Computed values

LiLa2O3H in Immm by RPA@r2SCAN (remark: doubtful: it includes the strain energy of another functional's geometry) => formation energy from the elements -2.74 eV/atom
Ru2Rh in P-6m2 by PET-OMat-S (machine-learned potential) (remark: without LO-TO splitting) => highest phonon wavenumber at q = 0 (without LO–TO splitting) 261 cm-1
KCsBr2 in R-3m, at 1 GPa by HSE12 => atomic volume 40.0 Å3/atom
V2WTa2C5 in P3m1 by PBEsol => single-crystal elastic constant C33 767.1 GPa, single-crystal elastic constant C44 87.40 GPa, Poisson's ratio (Hill) 0.302, longitudinal wave velocity of the polycrystalline aggregate 6.692 km/s, vt (polycrystal) 3.561 km/s, Debye temperature from elastic constants 545.6 K
Pt3Ti2 in I4/mmm by r2SCAN => near-Fermi-level density of states (DOS, window half-width ≈ 0.2 eV) 0.879 states/eV per atom, Voigt–Reuss–Hill shear modulus 75.57 GPa, VRH Young's modulus 203.0 GPa, single-crystal elastic constant C11 305.3 GPa, single-crystal elastic constant C12 150.3 GPa, single-crystal elastic constant C13 171.8 GPa
In3AlPAs3 in Cm by r2SCAN => formation energy from the elements -0.16 eV/atom
CrSi2 in Fddd, +2% biaxial strain in the (001) plane by revM06 => calculated Eg (direct) 2.543 eV, strain energy 8.696 meV atom⁻¹, average of the two in-plane principal stresses (tension taken as positive) 6.020 GPa; vs expt.: unstrained CrSi2 (P6222): smallest direct gap = 0.67 eV (optical absorption)
SrRhGe3 in I4mm, at 7.5 GPa by SevenNet-0 (machine-learned potential) (remark: without LO-TO splitting) => highest phonon wavenumber at q = 0 (without LO–TO splitting) 241 cm-1
InCuAgY in F-43m by PET-MAD-S 1.6 (machine-learned potential) => Voigt–Reuss–Hill shear modulus 25.02 GPa, VRH Young's modulus 67.71 GPa, single-crystal elastic constant C11 96.00 GPa, single-crystal elastic constant C12 67.11 GPa, single-crystal elastic constant C44 36.15 GPa, Poisson's ratio (Hill) 0.353
CdPb6Se7 in I4/mmm, -0.5% biaxial strain in the (110) plane by ωB97X (remark: doubtful: the k-mesh, or the interpolation on it, may be too coarse) => calculated VBM–CBM gap 7.59 eV
Ra2NaO6Br in Fm-3m by PET-MAD-S 1.6 (machine-learned potential) => atomic volume 14.2 Å3/atom
PbZn2GeP4 in I-4 by HSE06 => mh* (harmonic average over directions) 0.179 m₀, enthalpy of mixing ΔH_mix from the I-42d end members ZnGeP2 and ZnPbP2 10.61 meV atom⁻¹
HgCdZn2S3Se in Amm2, +1.5% biaxial strain in the (100) plane by PBEsol => strain energy 3.516 meV atom⁻¹, average of the two in-plane principal stresses (tension taken as positive) 1.649 GPa
Ba4TeSe3 in R-3m by r2SCAN => atomic volume 38.4 Å3/atom
AlGaLu3N5 in I4mm by HSE06 => lowest Γ-point phonon frequency excluding acoustic modes (imaginary reported as negative) -253.5 cm-1
MgZnRb2F6 in Fm-3m by HSE06 => atomic volume 13.9 Å3/atom
Pb2Cd3MgO8 in R-3m by PET-OMat-S+D3(BJ) (machine-learned potential) => atomic volume 14.3 Å3/atom
Sr6Te5Se in C2/m by PET-OMAD-S (machine-learned potential) => Debye temperature from elastic constants 210.5 K
AlCuPtZr in F-43m by HSE06 => formation energy from the elements -0.89 eV/atom
In2AgCuS4 in I-4 by PBEsol => ρ 4.937 g/cm³, nearest-neighbor distance averaged over all atoms 2.362 Å, unit-cell edge length a 5.615 Å, unit-cell edge length c 11.29 Å, mean Cu–neighbor distance (4 nearest neighbors) 2.285 Å, mean Ag–neighbor distance (4 nearest neighbors) 2.498 Å
RbLiHfF6 in P312 by SCAN+rVV10 (remark: doubtful) => mh* (harmonic average over directions) 5.321 m₀
Li2KF3 in Immm by r2SCAN (remark: doubtful) => mh* (harmonic average over directions) 2.388 m₀
Y2SeH4 in R-3m, on the lattice of Y2SH4 by HSE06 => calculated Eg (direct) 2.207 eV
GaCu2BaS4 in I-42m by PET-OMAD-S (machine-learned potential) => bulk elastic modulus 64 GPa